Computed values

bare Ru(0001), C atom (in C4O4W; bonded to O and W; one of 2 alike) of the adsorbed product of the step W(CO)5* → W(CO)4* + CO* (earlier: W(CO)6 dissociates at its bond to CO), coverage 0.99 per nm² | r2SCAN ΔSCF on r2SCAN+rVV10 geometries (remark: its lab check passed, but had no case like this; the product may have lower forms) | BE(C 1s) relative to the Fermi edge with single-line experimental calibration 285.72 eV
HN(CH₃)₂ on W(110) | optB88-vdW//rev-vdW-DF2 (remark: the same calculation in rev-vdW-DF2 missed its lab check) | adsorption energy, with more negative values meaning stronger binding -1.43 eV | E_f [CH₄(g)/NH₃(g)/H₂(g) reference] 0.45 eV
Ir(111) slab with a p(2×2) array of O adatoms in threefold fcc positions (¼ monolayer), As atom (bonded to 3 H, and to Ir of the surface) of intact adsorbed AsH3, coverage = 0.98/nm2 | RPBE ΔSCF on r2SCAN+rVV10 geometries (remark: its lab check passed, but had no case like this; its calibration, in a metal, may not carry over) | BE(As 3d5/2) relative to the Fermi edge with single-line experimental calibration 42.51 eV
Pb-doped Ge (Fd-3m, 6.8×10²⁰ cm⁻³, 1.56 at.% substitutional Pb), periodic arrangement of neutral dopant atoms, undoped bulk r2SCAN cell dimensions, without spin-orbit coupling, E_CBM evaluated at L | r²SCAN (remark: not checked against measurements) | height of the zone-center valley above the bottom of the conduction band in the pure host -0.062 eV | Γ-valley energy relative to the conduction band edge (doped minus undoped) 0.008 eV | EΔ − E_CBM (undoped, valley at k = 0.81 kX) 0.346 eV | doped-minus-undoped energy of the conduction valley at fraction 0.81 along Γ–X, each referenced to its own band edge -0.005 eV